Calculated properties

(010)-oriented orthorhombic ditantalum pentoxide surface (Cmmm), film thickness 13.1 Å by PET-MAD-S 1.6 (machine-learned potential) → γ_surf 0.77 J m⁻²
Co (Fm-3m), (111) surface, 12.2 Å film by DFT (PBEsol) (remark: doubtful: it includes the strain energy of another functional's geometry) → γ_surf 2.40 J m⁻² [experiment: Co (Fm-3m): mean surface energy = 1.95 J/m² (solid-vapour, near melting point)]
ilmenite-type MgSnO3 (R-3), (0001) surface, 4.8 Å film by DFT (PBE) → γ_surf 0.81 J m⁻²
LiAgF2 (Pmn21), (100) surface, 6.3 Å film by DFT (PBEsol) (remark: doubtful: it includes the strain energy of another functional's geometry) → γ_surf 0.43 J m⁻²